{"compound": "body-centered cubic vanadium", "system": "(100) slab", "method": "DFT (r2SCAN)", "work function [eV]": 3.73, "experiment": "V (Im-3m): work function 4.12 eV (thermionic)"}